First-principles data

| Formula | Symmetry | Theory | Isochoric specific heat at 298 K [J/(g K)] |
|---|---|---|---|
| Cu2GeS4Sr | C2 | DFT (r2SCAN) | 0.438 |
| CFKO3Zn | P-6c2 | DFT (r2SCAN) | 0.680 |
| BaGe2O7Ti | C2 | DFT (r2SCAN) | 0.464 |
| KO4SrV | P2_12_12_1 | DFT (r2SCAN) | 0.569 |
| Co2GaSbTa2 | I-42d | DFT (r2SCAN) | 0.206 |
| O13Rb2Ti6 | C2/m | DFT (r2SCAN) | 0.596 |
| AsNiO4 | I4_1md | r2SCAN+U | 0.530 |
| La(SeO4)F | C2/m | DFT (r2SCAN) | 0.446 |
| NaVF4 | P21/c | r2SCAN+U | 0.835 |
| NiO10P2V2 | P2_1/c | r2SCAN+U | 0.642 |
| CdCrF6 | R-3 | r2SCAN+U | 0.594 |
| KFeBr3 | Pnma | r2SCAN+U+rVV10 | 0.362 |
| O4RhV | Cmcm | DFT (r2SCAN) | 0.485 |
| BaMn(AsO4)2 | C2/m | r2SCAN+U | 0.460 |
| Co2O(PO4) | C2/c | r2SCAN+U | 0.603 |
| brannerite-type CdO6V2 | C2/m | DFT (r2SCAN) | 0.533 |
| AgScCr2O8·2H2O | P-1 | DFT (r2SCAN) | 0.695 |
| AgGaSSe | I2_12_12_1 | DFT (r2SCAN) | 0.323 |
| NiRuSn2Ta2 | I-42d | DFT (r2SCAN) | 0.185 |
| BaMg5Sb4 | P-3m1 | r2SCAN+rVV10 | 0.318 |
| Ca3InP3 | Pnma | DFT (r2SCAN) | 0.493 |
| MgP2 | P4_32_12 | DFT (r2SCAN) | 0.737 |
| Ba2Nb2O7 | Cmc2_1 | DFT (r2SCAN) | 0.382 |
| O14P2Pb3TeZn3 | P321 | DFT (r2SCAN) | 0.343 |